DFT results

a near-interface V_O–H defect in the o-Hf₀.₅Zr₀.₅O₂(100)/a-SiO₂ stack (within orthorhombic-phase Hf₀.₅Zr₀.₅O₂ at a distance of 5.9 Å from interface 1) was studied in HISS (remark: one site in one model; the same calculation in HSE06 missed its lab check), where its E_t − E_V (+1/-1, o-Hf₀.₅Zr₀.₅O₂) equals 5.61 eV.

Within HISS, interstitial O near the interface of orthorhombic Hf0.5Zr0.5O2(100) on amorphous Al2O3 (2.4 Å into the amorphous Al2O3 from interface 1, bonded to 4 Al at charge 0, bonded to 3 Al at charge -2) (remark: one site in one model; a metastable level in HSE06; not converged with the cell's size; the same calculation in HSE06 missed its lab check) is found to have an E_t − E_V (0/-1, o-Hf₀.₅Zr₀.₅O₂) of 3.43 eV and an E_t − E_V (-1/-2, o-Hf₀.₅Zr₀.₅O₂) of 2.60 eV.